Calculated properties

HfY2O5 (space group #15) / DFT (r2SCAN) / elastic constant C46: 8.3 GPa
W2Ni3Pt4 (space group C2/m) / DFT (r2SCAN) / elastic constant C44: 157 GPa / elastic constant C55: 104 GPa / elastic constant C66: 167 GPa / elastic constant C15: 16.9 GPa / elastic constant C25: 2.9 GPa / elastic constant C35: -52.4 GPa
ZrCu2BaS4 (space group #23) / DFT (r2SCAN) / elastic constant C44: 3.5 GPa / elastic constant C55: 7.6 GPa / elastic constant C66: 22.9 GPa
BaLaTe2 (space group R-3m) / r²SCAN+rVV10 / elastic constant C11: 74.9 GPa / elastic constant C12: 22.4 GPa / elastic constant C13: 36.7 GPa / elastic constant C33: 64.7 GPa / elastic constant C44: 39.7 GPa / elastic constant C14: 18.9 GPa
Al4Pd2Hf3 (space group #12) / DFT (r2SCAN) / elastic constant C44: 75.9 GPa / elastic constant C55: 59.6 GPa / elastic constant C66: 76.4 GPa / elastic constant C15: -10.3 GPa / elastic constant C25: -0.9 GPa / elastic constant C35: -11.6 GPa
C2H6KN4O4P (space group Fdd2) / r²SCAN+rVV10 / elastic constant C11: 48.4 GPa / elastic constant C12: 22.9 GPa / elastic constant C13: 28.4 GPa / elastic constant C22: 73.1 GPa / elastic constant C23: 17.7 GPa / elastic constant C33: 39.3 GPa
WLa2Te6O18 (space group #158) / r²SCAN+rVV10 / elastic constant C11: 142 GPa / elastic constant C12: 42.7 GPa / elastic constant C13: 21.8 GPa / elastic constant C33: 93.1 GPa / elastic constant C44: 18.2 GPa / elastic constant C14: 2.4 GPa
Na4GeSe4·14H2O (space group #5) / r²SCAN+rVV10 / elastic constant C46: -0.2 GPa
Zn3Pd7 (space group #12) / DFT (r2SCAN) / elastic constant C46: 7.5 GPa
Ir2Ru3W3 (space group #47) / DFT (r2SCAN) / elastic constant C11: 535 GPa / elastic constant C12: 261 GPa / elastic constant C13: 254 GPa / elastic constant C22: 505 GPa / elastic constant C23: 272 GPa / elastic constant C33: 503 GPa
GaSc2YO (space group #123) / DFT (r2SCAN) / elastic constant C11: 184 GPa / elastic constant C12: 84.3 GPa / elastic constant C13: 48.1 GPa / elastic constant C33: 199 GPa / elastic constant C44: 51.1 GPa / elastic constant C66: 73.2 GPa
AlPSe2S2 (space group P222) / r²SCAN+rVV10 / elastic constant C44: 2.7 GPa / elastic constant C55: 8.0 GPa / elastic constant C66: 0.3 GPa
Ba2CrO3F (space group P4/nmm) / r²SCAN+U / elastic constant C11: 193 GPa / elastic constant C12: 72.2 GPa / elastic constant C13: 58.5 GPa / elastic constant C33: 119 GPa / elastic constant C44: 30.2 GPa / elastic constant C66: 78.7 GPa
Al2Cs3F9 (space group #194) / DFT (r2SCAN) / elastic constant C11: 48.3 GPa / elastic constant C12: 27.0 GPa / elastic constant C13: 13.8 GPa / elastic constant C33: 37.1 GPa / elastic constant C44: 12.4 GPa
VAgRb2S4 (space group #70) / r²SCAN+rVV10 / elastic constant C11: 66.7 GPa / elastic constant C12: 14.9 GPa / elastic constant C13: 9.6 GPa / elastic constant C22: 30.3 GPa / elastic constant C23: 12.7 GPa / elastic constant C33: 31.6 GPa
MoNb4Ta2 (space group #2) / DFT (r2SCAN) / elastic constant C24: -6.1 GPa / elastic constant C25: -15.7 GPa / elastic constant C26: 1.8 GPa / elastic constant C34: 4.8 GPa / elastic constant C35: 15.9 GPa / elastic constant C36: -8.2 GPa
Ti4Ca3SrO12 (space group #6) / DFT (r2SCAN) / elastic constant C44: 112 GPa / elastic constant C55: 65.1 GPa / elastic constant C66: 111 GPa / elastic constant C15: 5.1 GPa / elastic constant C25: 5.1 GPa / elastic constant C35: 2.2 GPa
ZnPd2 (space group #139) / DFT (r2SCAN) / elastic constant C11: 227 GPa / elastic constant C12: 117 GPa / elastic constant C13: 153 GPa / elastic constant C33: 200 GPa / elastic constant C44: 88.0 GPa / elastic constant C66: 64.5 GPa
Al3Pd2Sr (space group #191) / DFT (r2SCAN) / elastic constant C11: 144 GPa / elastic constant C12: 65.2 GPa / elastic constant C13: 73.6 GPa / elastic constant C33: 175 GPa / elastic constant C44: 55.7 GPa
C9H7N3OS (space group P-1) / r²SCAN+rVV10 / elastic constant C45: 1.4 GPa / elastic constant C46: 2.5 GPa / elastic constant C56: 4.2 GPa
Ca5Ba (space group #123) / DFT (r2SCAN) / elastic constant C11: 29.3 GPa / elastic constant C12: 2.9 GPa / elastic constant C13: 13.7 GPa / elastic constant C33: 22.0 GPa / elastic constant C44: 12.3 GPa / elastic constant C66: 3.2 GPa
Bi25O38 (space group #1) / DFT (r2SCAN) / elastic constant C45: -5.8 GPa / elastic constant C46: -1.5 GPa / elastic constant C56: 0.1 GPa
AgSe2 (space group #58) / DFT (r2SCAN) / elastic constant C44: 12.6 GPa / elastic constant C55: 15.5 GPa / elastic constant C66: 24.2 GPa
Zn4AuRh3 (space group #47) / DFT (r2SCAN) / elastic constant C11: 226 GPa / elastic constant C12: 155 GPa / elastic constant C13: 151 GPa / elastic constant C22: 292 GPa / elastic constant C23: 106 GPa / elastic constant C33: 287 GPa
Zr8N7 (space group #12) / DFT (r2SCAN) / elastic constant C44: 151 GPa / elastic constant C55: 146 GPa / elastic constant C66: 135 GPa / elastic constant C15: -19.0 GPa / elastic constant C25: 22.5 GPa / elastic constant C35: 0.5 GPa
Mn9Ti2Sc (space group #166) / DFT (r2SCAN) / elastic constant C11: 183 GPa / elastic constant C12: 13.0 GPa / elastic constant C13: 13.0 GPa / elastic constant C33: 173 GPa / elastic constant C44: 61.9 GPa / elastic constant C14: 4.0 GPa
Ti8C4O3 (space group C2/m) / DFT (r2SCAN) / elastic constant C11: 450 GPa / elastic constant C12: 114 GPa / elastic constant C13: 124 GPa / elastic constant C22: 408 GPa / elastic constant C23: 122 GPa / elastic constant C33: 434 GPa
hilgenstockite (tetracalcium diphosphate monoxide) / DFT (r2SCAN) / elastic constant C44: 37.8 GPa / elastic constant C55: 42.7 GPa / elastic constant C66: 42.2 GPa / elastic constant C15: 1.0 GPa / elastic constant C25: 1.8 GPa / elastic constant C35: 3.7 GPa
Au2BaGe2 (space group #139) / DFT (r2SCAN) / elastic constant C11: 102 GPa / elastic constant C12: 46.7 GPa / elastic constant C13: 55.2 GPa / elastic constant C33: 93.6 GPa / elastic constant C44: 33.3 GPa / elastic constant C66: 17.4 GPa
Zr2MnSe4 (space group #12) / DFT (r2SCAN) / elastic constant C11: 111 GPa / elastic constant C12: 44.8 GPa / elastic constant C13: 28.5 GPa / elastic constant C22: 126 GPa / elastic constant C23: 28.8 GPa / elastic constant C33: 126 GPa
Pd5CuAu2 (space group I4/mmm) / DFT (r2SCAN) / elastic constant C11: 269 GPa / elastic constant C12: 107 GPa / elastic constant C13: 153 GPa / elastic constant C33: 218 GPa / elastic constant C44: 72.2 GPa / elastic constant C66: 27.4 GPa
Al6Co5Mn (space group #65) / DFT (r2SCAN) / elastic constant C11: 327 GPa / elastic constant C12: 37.3 GPa / elastic constant C13: 131 GPa / elastic constant C22: 330 GPa / elastic constant C23: 126 GPa / elastic constant C33: 218 GPa